First-principles data

PBE0-D3(BJ)//ωB97X-D3(BJ) predicts that gaseous ZnEt2(thf) (name: diethyl(tetrahydrofuran)zinc) (remark: not checked against measurements) has a vertical ionization energy of 7.76 eV and an adiabatic IE of 6.97 eV.

B2GP-PLYP-D3(BJ)//ωB97X-D3(BJ) gives gaseous MgF (name: magnesium monofluoride) (remark: not checked against measurements) a vertical ionization energy of 7.95 eV, an adiabatic IE of 7.90 eV, an EA_v of 1.23 eV, an EA_adiab of 1.27 eV and a vertical detachment energy of the anion of 1.32 eV.

CCSD(T)//ωB97X-D3(BJ) predicts that gaseous InBr2I (name: dibromoiodoindium) (remark: not checked against measurements) has a vertical ionization energy of 10.03 eV, an adiabatic IE of 9.76 eV and an EA_adiab of 2.42 eV.

ωB97M-V//ωB97X-D3(BJ) predicts that gaseous tBu-dad (name: 1,4-di-tert-butyl-1,4-diazabutadiene) has a vertical ionization energy of 9.13 eV and an EA_adiab of 0.17 eV.

r2SCAN-D4//ωB97X-D3(BJ) predicts that gaseous SnHF2 (name: difluorohydridotin) (remark: not checked against measurements) has a vertical ionization energy of 10.00 eV, an adiabatic IE of 9.03 eV, an EA_v of 2.31 eV, an EA_adiab of 2.88 eV and a vertical detachment energy of the anion of 3.16 eV.

ωB97M-V//ωB97X-D3(BJ) gives gaseous GeH (name: germylidyne radical) (remark: not checked against measurements) a vertical ionization energy of 7.68 eV, an adiabatic IE of 7.68 eV, an EA_v of 1.04 eV, an EA_adiab of 1.06 eV and a vertical detachment energy of the anion of 1.05 eV.

CCSD(T)//ωB97X-D3(BJ) gives gaseous SiCl (name: chlorosilylidyne radical) (remark: not checked against measurements) a vertical ionization energy of 7.43 eV, an EA_v of 1.05 eV and a vertical detachment energy of the anion of 1.39 eV.

CCSD(T)//ωB97X-D3(BJ) gives gaseous PtI (name: platinum monoiodide) (remark: not checked against measurements; includes a large, rough spin-orbit shift) a vertical ionization energy of 8.65 eV and an EA_adiab of 2.41 eV.

B2GP-PLYP-D3(BJ)//ωB97X-D3(BJ) predicts that gaseous Sn(NMe2) (name: (dimethylamido)tin) (remark: not checked against measurements) has a vertical ionization energy of 6.27 eV, an adiabatic IE of 6.24 eV, an EA_v of 0.40 eV, an EA_adiab of 0.58 eV and a vertical detachment energy of the anion of 0.78 eV.

ωB97M-V//ωB97X-D3(BJ) predicts that gaseous SiH3(iPr-amd) (name: (N,N'-diisopropylacetamidinato)silane) (remark: not checked against measurements) has a vertical ionization energy of 7.95 eV and a first adiabatic ionization energy (cation relaxes to a rearranged structure) of 7.12 eV.

CCSD(T)//ωB97X-D3(BJ) predicts that gaseous YH(OMe)2 (name: hydridodimethoxoyttrium) (remark: not checked against measurements) has a vertical ionization energy of 8.89 eV, a first adiabatic ionization energy (cation relaxes to a rearranged structure) of 7.37 eV, an EA_v of 0.26 eV, an EA_adiab of 0.57 eV and a vertical detachment energy of the anion of 0.74 eV.

CCSD(T)//ωB97X-D3(BJ) gives gaseous TeI2 (name: tellurium diiodide) (remark: not checked against measurements) a vertical ionization energy of 8.12 eV, an adiabatic IE of 8.19 eV and an EA_adiab of 2.58 eV.

r2SCAN-D4//ωB97X-D3(BJ) predicts that gaseous AlH(nPr) (name: hydrido(propyl)aluminium) (remark: not checked against measurements) has a vertical ionization energy of 7.24 eV, an EA_v of 0.45 eV, an EA_adiab of 0.86 eV and a vertical detachment energy of the anion of 1.11 eV.

r2SCAN-D4//ωB97X-D3(BJ) gives gaseous Nb(NEt2)2 (name: bis(diethylamido)niobium) (remark: not checked against measurements) a vertical ionization energy of 5.77 eV, a first adiabatic ionization energy (cation relaxes to a rearranged structure) of 5.42 eV, an EA_v of 0.04 eV, an EA_adiab of 0.10 eV and a vertical detachment energy of the anion of 0.08 eV.

PBE0-D3(BJ)//ωB97X-D3(BJ) predicts that gaseous MoO2Cl2 (name: dichlorodioxomolybdenum) (remark: not checked against measurements) has a vertical ionization energy of 11.82 eV, an adiabatic IE of 11.48 eV, an EA_v of 1.95 eV, an EA_adiab of 2.60 eV and a vertical detachment energy of the anion of 3.11 eV.

PBE0-D3(BJ)//ωB97X-D3(BJ) predicts that gaseous PFCl2 (name: dichlorofluorophosphine) has a vertical ionization energy of 10.68 eV.

r2SCAN-D4//ωB97X-D3(BJ) gives gaseous SiMe(NMe2)2 (name: bis(dimethylamido)(methyl)silicon) (remark: not checked against measurements) a vertical ionization energy of 6.31 eV, an adiabatic IE of 5.23 eV, an EA_v of 0.04 eV, an EA_adiab of 0.78 eV and a vertical detachment energy of the anion of 1.34 eV.

ωB97M-V//ωB97X-D3(BJ) gives gaseous Ni(acac)2 (name: bis(acetylacetonato)nickel) (remark: not checked against measurements; far from the other functionals; a ground state's spin is unsure; spin-contaminated) a vertical ionization energy of 8.03 eV.

ωB97M-V//ωB97X-D3(BJ) gives gaseous Ni(dmamp) (name: (1-dimethylamino-2-methyl-2-propoxo)nickel) (remark: not checked against measurements) a vertical ionization energy of 6.57 eV, an adiabatic IE of 6.37 eV and an EA_v of 0.06 eV.

r2SCAN-D4//ωB97X-D3(BJ) gives gaseous Pb(OH)2 (name: dihydroxolead) (remark: not checked against measurements) a vertical ionization energy of 9.72 eV, an adiabatic IE of 9.27 eV, an EA_v of 0.52 eV, an EA_adiab of 0.78 eV and a vertical detachment energy of the anion of 1.03 eV.

ωB97M-V//ωB97X-D3(BJ) predicts that gaseous Al(acac) (name: (acetylacetonato)aluminium) (remark: not checked against measurements) has a vertical ionization energy of 7.36 eV, an adiabatic IE of 6.89 eV, an EA_v of 0.21 eV, an EA_adiab of 0.59 eV and a vertical detachment energy of the anion of 0.95 eV.

r2SCAN-D4//ωB97X-D3(BJ) predicts that gaseous S(O)H2 (name: dihydridooxosulfur) (remark: this method's mean absolute error is over its lab check's limit) has a vertical ionization energy of 10.06 eV.

B2GP-PLYP-D3(BJ)//ωB97X-D3(BJ) gives gaseous IrCl(PF3)2 (name: chlorobis(trifluorophosphine)iridium) (remark: not checked against measurements) a vertical ionization energy of 9.56 eV, an adiabatic IE of 9.19 eV, an EA_v of 1.68 eV, an EA_adiab of 2.35 eV and a vertical detachment energy of the anion of 3.07 eV.

ωB97M-V//ωB97X-D3(BJ) gives gaseous Mo(iPrCp)H2 (name: dihydrido(isopropylcyclopentadienyl)molybdenum) (remark: not checked against measurements) a vertical ionization energy of 7.57 eV, a first adiabatic ionization energy (cation relaxes to a rearranged structure) of 6.33 eV and an EA_v of 0.72 eV.

CCSD(T)//ωB97X-D3(BJ) gives gaseous PbH2 (name: lead dihydride) (remark: not checked against measurements) a vertical ionization energy of 9.04 eV, a first adiabatic ionization energy (cation fragmented but still loosely held together) of 6.69 eV, an EA_v of 0.98 eV, an EA_adiab of 1.03 eV and a vertical detachment energy of the anion of 1.02 eV.

ωB97M-V//ωB97X-D3(BJ) gives gaseous ZnMe(tBu) (name: (tert-butyl)(methyl)zinc) a vertical ionization energy of 8.38 eV.

CCSD(T)//ωB97X-D3(BJ) predicts that gaseous GeFCl2 (name: dichlorofluorogermyl radical) (remark: not checked against measurements) has a vertical ionization energy of 10.06 eV, an adiabatic IE of 8.82 eV, an EA_v of 2.97 eV, an EA_adiab of 3.83 eV and a vertical detachment energy of the anion of 4.56 eV.

ωB97M-V//ωB97X-D3(BJ) gives gaseous Co(C2H4) (name: (ethylene)cobalt) (remark: not checked against measurements; the double hybrid and the other functionals disagree; a ground state's spin is unsure; spin-contaminated) a vertical ionization energy of 6.04 eV.

B2GP-PLYP-D3(BJ)//ωB97X-D3(BJ) gives gaseous Mg(allyl) (name: (allyl)magnesium) (remark: not checked against measurements) a vertical ionization energy of 6.83 eV, an adiabatic IE of 6.65 eV, an EA_v of 0.80 eV, an EA_adiab of 0.99 eV and a vertical detachment energy of the anion of 1.55 eV.

r2SCAN-D4//ωB97X-D3(BJ) predicts that gaseous AlMe2(OCH2CF3) (name: dimethyl(2,2,2-trifluoroethoxo)aluminium) (remark: not checked against measurements) has a vertical ionization energy of 9.49 eV, a first adiabatic ionization energy (cation relaxes to a rearranged structure) of 8.53 eV, an EA_adiab of 0.36 eV and a vertical detachment energy of the anion of 1.26 eV.

r2SCAN-D4//ωB97X-D3(BJ) gives gaseous AsH(NH2) (name: amidohydridoarsenic) (remark: not checked against measurements) a vertical ionization energy of 7.71 eV, an adiabatic IE of 7.51 eV, an EA_v of 0.17 eV, an EA_adiab of 0.69 eV and a vertical detachment energy of the anion of 0.99 eV.

ωB97M-V//ωB97X-D3(BJ) predicts that gaseous SiOI (name: iodooxosilicon) (remark: not checked against measurements) has a vertical ionization energy of 9.45 eV, an EA_v of 2.78 eV, an EA_adiab of 3.42 eV and a vertical detachment energy of the anion of 3.62 eV.